At the DFT-r2SCAN level, an extra Ag atom in amorphous Ir45Ta55 (relaxed from the largest voids, mean over sites) (remark: this method missed its lab check; a learned potential made the glass; other atoms move most in some hops; single hops understate the barrier to diffusion) shows a lowest single-hop migration barrier of 2.28 eV.
At the RPBE on r2SCAN geometries level, an extra Ga atom in amorphous Ni50Ta50 (relaxed from the largest voids, mean over sites) (remark: the same calculation in r2SCAN missed its lab check; a learned potential made the glass; some hops end in hardly any well; single hops understate the barrier to diffusion) shows a lowest single-hop migration barrier of 1.17 eV.
At the DFT-r2SCAN level, an additional rhenium atom in the amorphous Ta50N32O18 matrix (relaxed from the largest voids, site-averaged) (remark: this method missed its lab check; a learned potential made the glass; the glass settled further at some sites; single hops understate the barrier to diffusion) shows a lowest single-hop migration barrier of 1.51 eV and a solution energy at the saddle point of the lowest-barrier hop, relative to bulk Re of 3.13 eV.
According to RPBE on r2SCAN geometries, an extra Ge atom in amorphous W4N (relaxed from the largest voids, mean over sites) (remark: the same calculation in r2SCAN missed its lab check; a learned potential made the glass; some hops end in hardly any well; other atoms move most in some hops; single hops understate the barrier to diffusion) has a lowest single-hop migration barrier of 1.91 eV and a solution energy at the saddle point of the lowest-barrier hop, relative to bulk Ge of 2.59 eV.